Simulation summary

Formula & Symmetry & System & Functional & Remark & Result \\
\hline
SnSi4 & Cm & +2.4% biaxial strain in the (001) plane & GFN1-xTB (tight binding) & - & energy relative to the unstrained structure 11.81 meV per atom; mean in-plane stress σ∥ (positive = tensile) 3.169 GPa \\
MgCu2 & I4/mmm & -1.5% uniaxial strain along [100] & DFT (PBE) & doubtful & energy relative to the unstrained structure -0.634 meV per atom \\
CuAu-ordered Ga2AsSb & P-4m2 & -1.2% biaxial strain in the (001) plane & DFT (r2SCAN) & - & energy relative to the unstrained structure 2.504 meV per atom; mean in-plane stress σ∥ (positive = tensile) -1.321 GPa \\
InGaSb2 & P3m1 & -4.5% uniaxial strain along [0001] & DFT (PBEsol) & - & energy relative to the unstrained structure 17.79 meV per atom; uniaxial stress (tension positive) -3.972 GPa \\
CdHgBe3Se5 & Imm2 & +1.2% uniaxial strain along [100] & vdW-DF2 & doubtful: it includes the strain energy of another functional's geometry & energy relative to the unstrained structure 12.11 meV per atom \\
Sc3In2N5 & C2/m & +1% uniaxial strain along [001] & MACE-MPA-0 (machine-learned potential) & - & energy relative to the unstrained structure 1.063 meV per atom; uniaxial stress (tension positive) 2.833 GPa \\
LaInO3 & R-3c & -2% uniaxial strain along [0001] & MACE-MPA-0 (machine-learned potential) & - & energy relative to the unstrained structure 2.748 meV per atom; uniaxial stress (tension positive) -3.081 GPa \\
CoSbS & P2_13 & -1.6% biaxial strain in the (001) plane & MACE-MPA-0+D3(BJ) (machine-learned potential) & - & energy relative to the unstrained structure 8.357 meV per atom; mean in-plane stress σ∥ (positive = tensile) -5.305 GPa \\
Mg2SiGeO6 & Cm & +3.38% shear strain between [010] and [100] & DFT (PBEsol) & - & energy relative to the unstrained structure 0.751 meV per atom; τ 0.755 GPa \\
Li2TaNbO6 & R3 & +0.8% uniaxial strain along [11-20] & DFT (PBEsol) & - & energy relative to the unstrained structure 0.281 meV per atom; uniaxial stress (tension positive) 1.500 GPa \\
orthorhombic NiGe & Pnma & +2% biaxial strain in the (001) plane & DFT (PBE) & doubtful & energy relative to the unstrained structure 7.398 meV per atom \\
SnSiGe2 & I-42d & -1% uniaxial strain along [001] & DFT (PBE) & - & energy relative to the unstrained structure 0.652 meV per atom; uniaxial stress (tension positive) -0.759 GPa \\
LaYO3 & P3m1 & +2.4% uniaxial strain along [1-100] & SevenNet-0 (machine-learned potential) & - & energy relative to the unstrained structure -0.305 meV per atom; uniaxial stress (tension positive) -0.005 GPa \\
Al4TeSeS2 & P3m1 & +1.5% biaxial strain in the (0001) plane & DFT-LDA & - & energy relative to the unstrained structure 3.524 meV per atom; mean in-plane stress σ∥ (positive = tensile) 1.664 GPa \\
Li5AgCl6 & P-3m1 & -4.5% uniaxial strain along [1-100] & PET-MAD-S 1.6 (machine-learned potential) & - & energy relative to the unstrained structure 6.057 meV per atom; uniaxial stress (tension positive) -2.493 GPa \\
HfZr2N3 & P-3m1 & +2% biaxial strain in the (0001) plane & SevenNet-0 (machine-learned potential) & - & energy relative to the unstrained structure 9.490 meV per atom; mean in-plane stress σ∥ (positive = tensile) 6.208 GPa \\
hexagonal La2O3 & - & +1.5% biaxial strain in the (10-10) plane & PET-OMat-S (machine-learned potential) & - & energy relative to the unstrained structure 2.197 meV per atom; mean in-plane stress σ∥ (positive = tensile) 1.366 GPa \\
HgZnSe2 & P3m1 & +1.6% biaxial strain in the (0001) plane & DFT (PBE) & - & energy relative to the unstrained structure 3.170 meV per atom; mean in-plane stress σ∥ (positive = tensile) 1.287 GPa \\
BaSrTi2O6 & P4mm & -1.5% biaxial strain in the (001) plane & rSCAN & - & energy relative to the unstrained structure 5.997 meV per atom; mean in-plane stress σ∥ (positive = tensile) -4.970 GPa \\
LuScSi2O7 & C2 & -1.5% biaxial strain in the (001) plane & MACE-MPA-0 (machine-learned potential) & - & energy relative to the unstrained structure 4.034 meV per atom; mean in-plane stress σ∥ (positive = tensile) -3.542 GPa \\
wurtzite GaN & P63mc & +3.6% biaxial strain in the (11-20) plane & DFT (r2SCAN) & - & energy relative to the unstrained structure 34.94 meV per atom; mean in-plane stress σ∥ (positive = tensile) 13.52 GPa \\
C & R-3m & +1.6% biaxial strain in the (0001) plane, other dimensions held & GFN1-xTB (tight binding) & - & energy relative to the unstrained structure 19.55 meV per atom; mean in-plane stress σ∥ (positive = tensile) 21.62 GPa \\
RbC8 & P6/mmm & +1.5% biaxial strain in the (0001) plane & CHGNet 0.3.0 (machine-learned potential) & doubtful: it relaxed to a cell whose proportions differ from the given one's by over 8% & energy relative to the unstrained structure 8.812 meV per atom; mean in-plane stress σ∥ (positive = tensile) 7.031 GPa \\
TlO4Cl & F-43m & -1.5% biaxial strain in the (001) plane & DFT-LDA & - & energy relative to the unstrained structure 1.474 meV per atom; mean in-plane stress σ∥ (positive = tensile) -1.021 GPa \\